Task: estimate the transition-state theory on HSE06-D3(BJ)//r2SCAN+rVV10 with a CCSD(T) cluster correction result for the etch step (*O)2SiF2 + HF(g) + HF(g) → (*O)SiF3 + *OH + HF(g) (HF breaking the Si-O back bond, with a second HF as the proton's relay) on α-quartz SiO2(0001) with 9.7 F per nm² (1.44 nm² cell) (remark: r2SCAN+rVV10 missed its lab check on barriers).
Answer: log base 10 of the per-second reaction rate constant of the adsorbed species at 25 °C -9.4, log base 10 of the per-second reaction rate constant of the adsorbed species at 250 °C -1.1 and log base 10 of the per-second reaction rate constant of the adsorbed species at 600 °C 3.2

Task: estimate the transition-state theory on r2SCAN+rVV10 result for the reaction SiH3CH3(g) → SiH3* + CH3* (dissociative adsorption) at two neighbouring top atoms (bare Si and bare Si) on otherwise H-covered Si(111) (1.15 nm² cell) (remark: this method missed its lab check on barriers).
Answer: log10[k(800 °C)/s⁻¹], starting from the adsorbed state 7.2

Task: estimate the transition-state theory on HSE06-D3(BJ)//r2SCAN+rVV10 result for the reaction PH3(g) → PH2* + H* (dissociative adsorption) at the two atoms of one dimer (bare Ge and bare Ge) on clean Si(001)-2×1 with its top two layers of Ge (2.36 nm² cell) (remark: r2SCAN+rVV10 missed its lab check on barriers).
Answer: log10[k(800 °C)/s⁻¹], starting from the adsorbed state 7.6 and log10[k(1000 °C)/s⁻¹], starting from the adsorbed state 8.4

Task: estimate the transition-state theory on HSE06-D3(BJ)//r2SCAN+rVV10 result for the etch step (*Ge)2(*GeH)Ge(SH) + HF(g) + HF(g) → (*Ge)2(*GeH)GeF + HF(g) + H2S(g) (HF replacing SH, with a second HF as the proton's relay) on (2×1)-reconstructed Ge(100) with SH/H-capped dimers (one of each per dimer), every SH on the same side of the row (at a site where one Ge atom starts bonded to S at 2.26, Ge at 2.45, Ge at 2.46, Ge at 2.50 Å, 1.28 nm² cell) (remark: r2SCAN+rVV10 missed its lab check on barriers; the products lie above the transition state).
Answer: log10 of the kinetic constant in s⁻¹ for the adsorbed molecule passing over the barrier at 25 °C -3.3, log10 of the kinetic constant in s⁻¹ for the adsorbed molecule passing over the barrier at 250 °C 3.2 and log10 of the kinetic constant in s⁻¹ for the adsorbed molecule passing over the barrier at 600 °C 6.7

Q: What does transition-state theory on ωB97M-V//r2SCAN+rVV10 with a CCSD(T) cluster correction give for the reaction CH3* → CH2* + H* (decomposition of an adsorbed fragment; the group's H moves to a surface C atom that is two bonds from its site) at two neighbouring atoms of a step's edge (C-CH3 and bare C) on otherwise H-passivated 4H-SiC(0001) surface with bilayer-high steps (2.62 nm² cell) (remark: r2SCAN+rVV10 missed its lab check on barriers)?
A: The log10 of the rate coefficient for crossing the barrier, in s⁻¹, at 1100 °C is 7.8, the log10 of the rate coefficient for crossing the barrier, in s⁻¹, at 1350 °C is 8.6 and the log10 of the rate coefficient for crossing the barrier, in s⁻¹, at 1600 °C is 9.2.

Task: estimate the transition-state theory on RPBE//r2SCAN+rVV10 result for the ligand transfer O* + Hacnac → O-H* + acnac* (acnac = 4-iminopent-2-en-2-olate), which hands acnac to a top Zn atom (originally bonded to 3 O) on bare (10-10) face of hexagonal wurtzite ZnO (1.34 nm² cell) (remark: not checked against measurements).
Answer: log10 of the kinetic constant in s⁻¹ for the adsorbed molecule passing over the barrier at 150 °C 10.2, log10 of the kinetic constant in s⁻¹ for the adsorbed molecule passing over the barrier at 250 °C 10.7 and log10 of the kinetic constant in s⁻¹ for the adsorbed molecule passing over the barrier at 350 °C 11.1

Task: estimate the transition-state theory on rev-vdW-DF2//r2SCAN+rVV10 result for the reaction N-H* + Hf(NEtMe)4 → N-Hf(NEtMe)3* + HNEtMe (first ligand exchange) on AlN(10-10) with NH<sub>2</sub> on every surface Al and H on every surface N, one per atom (0.93 nm² cell) (remark: r2SCAN+rVV10 missed its lab check on barriers; crowded by its periodic images).
Answer: log10[k(100 °C)/s⁻¹], starting from the adsorbed state 3.5, log10[k(200 °C)/s⁻¹], starting from the adsorbed state 5.4, log10[k(300 °C)/s⁻¹], starting from the adsorbed state 6.7 and log10[k(400 °C)/s⁻¹], starting from the adsorbed state 7.6

Task: estimate the transition-state theory on rev-vdW-DF2//r2SCAN+rVV10 result for the etch step (*N)2(*NH)Si(OCH3) + HF(g) + H2O(g) → (*N)2(*NH)SiF + CH3OH(g) + H2O(g) (HF replacing OCH3, with H2O as the proton's relay) on β-Si3N4(0001) with 6.0 NH2 and 6.0 NH per nm² (1.50 nm² cell) (remark: r2SCAN+rVV10 missed its lab check on barriers; a lower path may exist).
Answer: log base 10 of the per-second reaction rate constant of the adsorbed species at 25 °C -16.9, log base 10 of the per-second reaction rate constant of the adsorbed species at 250 °C -4.6 and log base 10 of the per-second reaction rate constant of the adsorbed species at 600 °C 1.9

Task: estimate the transition-state theory on rev-vdW-DF2//r2SCAN+rVV10 result for the etch step *RhCl2 + *Cl → RhCl3(g) (the Rh is an adatom, and takes Cl from the terrace) on Rh(111) with 4.0 Cl/nm² on the terrace (0.99 nm² cell) (remark: not checked against measurements; a higher saddle may lie on the way; its electronic state is in doubt; r2SCAN+rVV10's magnetism here may be an artefact; the products lie above the transition state).
Answer: log10 of the rate coefficient for barrier crossing in s⁻¹ at 25 °C 8.4, log10 of the rate coefficient for barrier crossing in s⁻¹ at 250 °C 10.2 and log10 of the rate coefficient for barrier crossing in s⁻¹ at 600 °C 11.2

Task: estimate the transition-state theory on HSE06-D3(BJ)//r2SCAN+rVV10 result for the etch step *Ga + *OH + HCl(g) + H2O(g) → *Ga-Cl + H2O(g) + H2O(g) (HCl turning OH into H2O, with H2O as the proton's relay) on GaN(10-10) surface with one OH on every surface Ga atom and one H on every surface N atom (0.99 nm² cell) (remark: not checked against measurements; the products lie above the transition state).
Answer: log10 of the rate constant of crossing the barrier in s⁻¹ (from an intermediate, 25 °C) 7.5, log10 of the rate constant of crossing the barrier in s⁻¹ (from an intermediate, 250 °C) 10.0 and log10 of the rate constant of crossing the barrier in s⁻¹ (from an intermediate, 600 °C) 11.4